Computed values

With DFT (r2SCAN), we obtain for Cm$_2$Au$_2$In (space group P4/mbm, No. 127) a density of 13.52 g/cm³, an energy above competing phases of -7 meV/atom, a cohesive energy of 4.14 eV/atom and a states at Fermi level of 0.57 per eV per atom. With DFT (r2SCAN), we obtain for Cd$_2$(CN$_2$)Cl$_2$ (space group C2/m, No. 12) a density of 4.71 g/cm³, an energy above competing phases of 32 meV/atom and a cohesive energy of 3.70 eV/atom. Calculations on CsHgI$_3$ (space group P4/mbm, No. 127) with r²SCAN+rVV10 yield a density of 5.45 g/cm³, an energy above competing phases of 35 meV/atom and a cohesive energy of 2.08 eV/atom. With DFT (r2SCAN), we obtain for BaPd$_2$PbAs (space group I4/mmm, No. 139) a density of 8.99 g/cm³, an energy above competing phases of 20 meV/atom, a cohesive energy of 3.92 eV/atom and a states at Fermi level of 0.37 per eV per atom.